* wurtzite GaN (P63mc), B on Ga's site next to Zn on Ga's site, charge 0, spin 1/2, about C1 symmetry, nucleus: N with 4 Ga at 1.94 to 1.96 Å, 2.98 Å from the atom with the most spin: r2SCAN on HSE06 geometries (remark: in a test radical the isotropic part was over 25% off the all-electron value) isotropic ¹⁴N hyperfine coupling a 6.03 MHz, axial ¹⁴N hyperfine coupling b (A∥ = a + 2b) 2.94 MHz
* aluminum nitride, Zr–vacancy complex (Zr$_{Al}$–V$_{N}$), charge -1, spin 1/2, about Cs symmetry, nucleus: N with 4 Al at 1.87 to 1.95 Å, 3.52 Å from the atom with the most spin, mean of 2 alike: PBEsol on HSE06 geometries isotropic ¹⁴N hyperfine coupling a 22.5 MHz, axial ¹⁴N hyperfine coupling b (A∥ = a + 2b) 2.35 MHz, net spin on the atom (in its Voronoi cell) 0.058 electrons
* h-BN (P63/mmc), Al on B's site next to Al on B's site, at the measured lattice, charge +1, spin 1/2, about C2 symmetry, nucleus: N with 1 B at 1.41 Å and 2 Al at 1.80 Å, with the most spin: PBEsol on HSE06 geometries isotropic ¹⁴N hyperfine coupling a 11.8 MHz, axial ¹⁴N hyperfine coupling b (A∥ = a + 2b) 26.5 MHz, quadrupole coupling eQVzz/h of ¹⁴N 2.91 MHz, net spin on the atom (in its Voronoi cell) 0.525 electrons